Calculations on the KMnSbI6 (11-20) surface (P312) (7.6 Å thick) with PBEsol yield a magnetic moment per atom of 0.56 μB/atom.